{"formula": "LaYSeS", "sg": "R3m", "case": "(11-20) surface, 12.1 Å film", "xc": "r2SCAN", "surface energy [J/m2]": 1.0}